Simulation summary

Cd2SeTe (R3m) / PBE0 / calculated band gap: 1.52 eV
LiMg2Co3O8 (R3m, No. 160) / SevenNet-0 (machine-learned potential) / shear modulus (Hill average): 36.84 GPa / Young's modulus (Hill average): 97.53 GPa / elastic constant C11: 154.0 GPa / elastic constant C12: 74.91 GPa / elastic constant C13: 53.47 GPa / elastic constant C33: 158.8 GPa
BiAlO3 (R3m) / WC (remark: doubtful: it includes the strain energy of another functional's geometry) / energy of formation: -1.84 eV per atom
Li5TaO5 (C2/m, No. 12), +1.6% uniaxial strain along [100], other dimensions held / rSCAN (remark: doubtful) / mean electron mass: 0.98 electron masses
ordered Zr0.5Ti0.5SnS4, ultrathin sheet, +3% biaxial strain in its plane / HSEsol / calculated band gap: 1.67 eV
HfNbSi2 (Pmmm, No. 47) / PET-OMat-S (machine-learned potential) / energy of formation: -0.39 eV per atom
HfZrMn4 (P63mc), spins ferromagnetic / PBE (remark: doubtful) / energy of formation: -0.25 eV per atom
In7P6As (R3m, No. 160) / PBE+D3(BJ) / hole mass (harmonic mean over directions): 0.115 m_e
ZrNiGe2 (Pmn2_1, No. 31) / LDA / density of states within about 0.2 eV of the Fermi level: 0.387 states/eV per atom
CaMn2Pb2 (I4/mmm, No. 139), spins alternating (100) planes / r2SCAN+rVV10 (remark: doubtful: it includes the strain energy of another functional's geometry) / energy relative to the ferromagnetic start: -56.39 meV per Mn atom
ordered Ta0.25Nb0.75P (C2, No. 5), +1% uniaxial strain along [100] / LDA / volume: 15.4 Å³ per atom
Hg3SeTe2 (P3m1, No. 156), on the lattice of Cd3SeTe2 / HSE06 / calculated band gap: 0.00 eV